According to r²SCAN, Ga2AlSbAs2 in Cm (remark: doubtful: it includes the strain energy of another functional's geometry) has an E_mix (ref. Ga2AlSb3 and Ga2AlAs3, both Cm) of 21.50 meV per atom.

According to r²SCAN, Ga4Al2SbAs5 in Cm (remark: doubtful: it includes the strain energy of another functional's geometry) has an E_mix (ref. Ga2AlSb3 and Ga2AlAs3, both Cm) of 17.56 meV per atom.